DFT results

compound, system, theory, remark, result
β-Si3N4(0001) with 6.0 NH2 and 6.0 NH per nm², "reaction N-Al(NH2)(OiPr)* + NH3 → N-Al(NH2)2* + iPrOH (co-reactant's ligand exchange; following N-H* + AlMe2(OiPr) → N-AlMe(OiPr)* + CH4 and then N-AlMe(OiPr)* + NH3 → N-Al(NH2)(OiPr)* + CH4; the grafted Al is bonded to one N and two NH2 of the surface), 1.50 nm² cell", HSE06-D3(BJ)//r²SCAN+rVV10 with a ωB97M-V cluster correction, not checked against measurements; includes a rearrangement of the surface; other bonds change too, initial-state adsorption energy ΔE_ads (negative if energetically favourable) -0.48 eV
wurtzite GaN doped with 33.3% Lu on the cation sites, "Ga₃₂Lu₁₆N₄₈ SQS (one configuration), (0001) film strained biaxially by +3%, homogeneous +P to -P or reverse switching through the layered hexagonal structure", HSE06 on r²SCAN+rVV10 geometries, not checked against measurements, polarization switching barrier 232.6 meV per formula unit
"Si(100)-(2×1), with one Br on each dimer atom, after replacing 3.4 Br per nm² by F", "removal of one surface atom as SiF(g), 1.18 nm² cell", rev-vdW-DF2//r²SCAN+rVV10, not checked against measurements; an upper bound, "removal energy at the easiest site found, with any ligands taken from the surface 5.59 eV"
Mn substituting for Si at the (011) twin boundary in MnP-type NiSi, 3.01 solute atoms per nm², PBEsol + Landauer transport, the same calculation in r2SCAN missed its lab check on pure metals' clean boundaries; the solute hardly binds there; the solute's site lies off the boundary plane; the solute changed the boundary's structure; what a magnetic solute adds depends strongly on the functional; may not be converged, ΔRA relative to the clean boundary 0.47 fΩ m²; specific resistance (resistance × area) 2.25 fΩ m²; electron reflection coefficient R (mean) 56.2 %; Landauer–Büttiker conductance per unit area 0.2498 ×10¹⁵ S/m²